We ran rev-vdW-DF2//r2SCAN+rVV10 on the reaction Zr* + 4 F* + 3 Si(CH3)3(OCH3)(g) → Zr vacancy + ZrF(OCH3)3(g) + 3 SiF(CH3)3(g) at a top Zr atom (originally bonded to 6 F) on β-ZrF4(100) (1.54 nm² cell) (remark: r2SCAN+rVV10 missed its lab check on which materials etch) and found that its overall ΔE per removed atom is 2.32 eV.

When the reaction Al* + 3 F* + 2 SiI4(g) → Al vacancy + AlFI2(g) + 2 SiFI3(g) at a top Al atom (originally bonded to 3 F and 3 O) on fluorinated α-Al<sub>2</sub>O<sub>3</sub>(0001) with 10.2 F/nm² (in a rebuilt form of the surface, 1.37 nm² cell) is calculated with rev-vdW-DF2//r2SCAN+rVV10 (remark: r2SCAN+rVV10 missed its lab check on which materials etch; the starting site has a lower form; the surface has many rebuilt forms, and lower ones may exist), the overall ΔE per removed atom is 3.71 eV.

We ran HSE06-D3(BJ)//r2SCAN+rVV10 on the etch reaction GaF3(s) + 2 HCOOH(g) → GaF(HCOO)2(g) + 2 HF(g) of bulk GaF3 [R-3c] (remark: only r2SCAN+rVV10 has a lab check's verdict) and found that its overall ΔE per removed atom is 2.00 eV.

We ran r2SCAN+rVV10 on the etch reaction CoCl2(s) + 2 HCOOH(g) → Co(HCOO)2(g) + 2 HCl(g) of bulk solid CoCl<sub>2</sub> [R-3m] and found that its overall ΔE per removed atom is 2.67 eV.